| Formula | Symmetry | System | Method | Remark | ¹¹⁵In isotropic hyperfine constant [MHz] | ¹¹⁵In anisotropic HF coupling A_aniso (A∥ = A_iso + 2A_aniso) [MHz] |
|---|---|---|---|---|---|---|
| ZnGaInO4 | No. 10 | F_i–Li_Zn, Ga and Zn ordered in rows, charge +1, spin 3/2, about C1 symmetry, nucleus: In with 6 O at 2.15 to 2.25 Å, 5.08 Å from the atom with the most spin | DD-PBE0 on HSE06 geometries | the isotropic part lacks core polarization | -4.09 | 0.09 |
| zinc-blende InP | No. 216 | point defect Pt_In, charge +1, spin 1, about Cs symmetry, nucleus: In with 4 P at 2.55 to 2.61 Å, 4.17 Å from the atom with the most spin | HSE | the ground state is unsure; the isotropic part lacks core polarization | 51.0 | 6.71 |
| bixbyite In2O3 | Ia-3 | interstitial N, charge +2, spin 1/2, about C1 symmetry, nucleus: In with 6 O at 2.09 to 2.27 Å, 2.6 Å from the atom with the most spin | DD-PBE0 on HSE06 geometries | the isotropic part lacks core polarization | 88.3 | 3.35 |